First-principles data

formula, symmetry, system, theory, frequency of the lowest Γ-point optical mode (negative values denote imaginary frequencies) [1/cm]
rhombohedral scandium indium nitride (ScInN2), R-3m, "(0001) biaxial strain, ε∥ = -3.6%, ε⊥ = 0", LDA, 161.1
Mg3ZnSe4, Cm, -, SevenNet-l3i5 (machine-learned potential), 54.43
GeSi7, Amm2, at 1.5 GPa, GFN1-xTB (tight binding), 74.28
germanium(II) sulfide, -, "2D form, isotropic in-plane strain of +1.5%", PBE, 88.98
orthorhombic beryllium copper oxide (Be3CuO4), Amm2, -, PBE, 29.76
rhombohedral InSbSe3, R3m, -, MACE-MPA-0+D3(BJ) (machine-learned potential), 41.93
rhombohedral Sb, R-3m, at 1 GPa, SevenNet-l3i5 (machine-learned potential), 94.45
tetragonal Pb2SeTe, P4/mmm, +1.5% uniaxial strain parallel to [110], PBE, -55.00
platinum disulphide, -, 2D form, PBE, 287.6
HfCu2Al, P4mm, on the lattice of TiCu2Al, PET-OMat-S (machine-learned potential), 131.8
tetragonal barium tin lead oxide (Ba2SnPbO6), P4/mmm, -, SevenNet-l3i5 (machine-learned potential), 70.46
CsCl-type PdLi, -, under biaxial strain of +2% in the (001) plane, PET-OMAD-S (machine-learned potential), 369.9
hexagonal titanium, P6/mmm, -, r2SCAN, 154.1
orthorhombic hafnium tantalum oxide (HfTa3O8), Cmmm, -, MACE-MPA-0 (machine-learned potential), -172.8
tetragonal hafnium zirconium carbide (Hf2ZrC3), I4/mmm, -, PBEsol, 134.2
cubic neodymium monosulfide, Fm-3m, +1.2% uniaxial strain parallel to [001], CHGNet 0.3.0 (machine-learned potential), 163.1
trigonal Ga2PAs, P3m1, -, PBEsol, 64.88
orthorhombic HfPbSi2O8, Pmmm, -, SevenNet-l3i5 (machine-learned potential), -320.6
hexagonal intermetallic ThGa2, P6/mmm, -, r2SCAN, 29.71
antiperovskite La3InN, -, under biaxial strain of -2% in the (001) plane, PBEsol, 75.99
rhombohedral cobalt aluminum oxide (CoAlO3), R-3, under an applied pressure of 6 GPa, PBEsol, 314.8
monoclinic SnSSe, P2/m, +2% uniaxial strain parallel to [001], PBE+D3(BJ), 63.72
orthorhombic zirconium platinum silicide (ZrPtSi), Pnma, under biaxial strain of +1.5% in the (001) plane, MACE-MPA-0 (machine-learned potential), 77.83
NbMoN2, P-6m2, -, r2SCAN, 183.8
trigonal MgCdPI, P3m1, "(0001) biaxial strain, ε∥ = +1%, ε⊥ = 0", PBEsol+D3(BJ), 31.64
orthorhombic silver copper mercury iodide (AgCuHgI4), P222, under biaxial strain of +1.6% in the (100) plane, PBE, 27.71
cubic CsO4Cl, F-43m, -, PBE+D3(BJ), 36.28
RuCoNiAl6, P3m1, -, MACE-MPA-0 (machine-learned potential), 72.22
trigonal magnesium germanium nitride, P3m1, [1-100]–[0001] shear strain: +6.75%, PBE, 154.0
cubic intermetallic NbRu2Ir, Fm-3m, -, SevenNet-0 (machine-learned potential), 97.36
tetragonal intermetallic MnFeCo6, P4/mmm, -, PET-OMat-S (machine-learned potential), 149.6
cubic Laves phase LaNi2, -, -, MACE-MPA-0 (machine-learned potential), 89.90